Simulation summary

HSE06//r2SCAN+rVV10 gives the reaction H(surface) + HI(g) → I(surface) + H2(g) on Si(110) with top-site H termination (one H per top Si atom) and 9.6 I per nm² substituted for H (1.25 nm² supercell) (remark: r2SCAN+rVV10 missed its lab check on metals; a rebuilt layer, which a real surface needn't reach) a mean ΔE_rxn from zero up to this coverage of -0.20 eV and an avg. reaction energy, initial coverage 7.2 nm⁻², final coverage as stated of 0.33 eV.
RPBE//r2SCAN+rVV10 gives the reaction 1/2 O2(g) → O(surface) on initially bare Pd(111), after adsorbing 7.6 O per nm² (0.79 nm² cell) (remark: r2SCAN+rVV10 missed its lab check; a rebuilt layer, which a real surface needn't reach; its electronic state is in doubt; r2SCAN+rVV10's magnetism here may be an artefact) a mean ΔE_rxn from zero up to this coverage of -0.54 eV and an avg. reaction energy, initial coverage 5.1 nm⁻², final coverage as stated of -0.13 eV.